Simulation summary

Calculations on PdSeS (P21/c, no. 14) (-1% uniaxial strain along [001]) with rev-vdW-DF2 yield a σ_uniaxial (tensile > 0) of -0.844 GPa. With PBE, we obtain for Co4AgCu3 (I4/mmm, no. 139) (+0.8% uniaxial strain along [001]) (remark: doubtful) a σ_uniaxial (tensile > 0) of 1.055 GPa. Calculations on Ag2Cu2Al (R3m, no. 160) (+2.4% uniaxial strain along [0001]) with PBEsol (remark: doubtful) yield a σ_uniaxial (tensile > 0) of 3.480 GPa. With PBE, we obtain for PdNi2 (Immm, no. 71) (+1.5% uniaxial strain along [001]) (remark: doubtful) a σ_uniaxial (tensile > 0) of 1.807 GPa. With PBEsol, we obtain for Sn5Ge3Si4 (P3m1, no. 156) (-4.5% uniaxial strain along [1-100]) a σ_uniaxial (tensile > 0) of -3.644 GPa. With optB88-vdW, we obtain for In2Ga3Sb5 (Imm2, no. 44) (-3.6% uniaxial strain along [100]) a σ_uniaxial (tensile > 0) of -2.332 GPa. Calculations on Cs2SnGeI6 (P4/m, no. 83) (-2% uniaxial strain along [001]) with PBE yield a σ_uniaxial (tensile > 0) of -0.669 GPa. With LDA, we obtain for RbGaCuN2 (P-4m2, no. 115) (+1% uniaxial strain along [001]) (remark: doubtful) a σ_uniaxial (tensile > 0) of 0.854 GPa.